B3LYP-D4/C-PCM with no outer waters predicts that aqueous [Fe(C2O4)2(H2O)2]²⁻ (octahedral, quintet, ligand bound by 4 carboxyl O; ligand, in any protonation state: oxalate) has a d_min(Fe–O_carboxyl) of 2.089 Å, a longest Fe–O(carboxyl) bond length of 2.159 Å and a bond length R(Fe–OH₂) of 2.209 Å.